Computed values

MgZn3Te4, (11-20)-cut slab, approx. thickness 11 Å, Se instead of the outermost Te by r2SCAN -> ionization potential (IP) 5.60 eV
orthorhombic MgCdS2 (Pna2_1, no. 33), (010) surface, slab thickness = 12.2 Å by PBEsol -> ionization potential (IP) 6.38 eV
trigonal Hg2Zn2S3Te (P3m1, no. 156), (11-20) surface, slab thickness = 10.1 Å by HSE06 -> ionization potential (IP) 5.45 eV
trigonal NaIrS2 (P-3m1, no. 164), (10-10) surface, slab thickness = 6.3 Å by SCAN -> ionization potential (IP) 5.11 eV
orthorhombic ZnGaNO (Pmc2_1, no. 26), (010) surface, slab thickness = 16.7 Å by HSE12s -> ionization potential (IP) 6.49 eV
monoclinic Cu2HgIn2S5 (Cm, no. 8), (010) surface, slab thickness = 5.9 Å by HSE06 -> ionization potential (IP) 5.18 eV
Cd4AsSe2I (I-42m), (100) surface, 9.3 Å film by HSE06 -> ionization potential (IP) 5.49 eV
monoclinic Mo4S5Se2Te (Pm, no. 6), 2D sheet, thickness 1 layer by r²SCAN+D3(BJ)-ATM+SOC (remark: doubtful) -> ionization potential (IP) 5.41 eV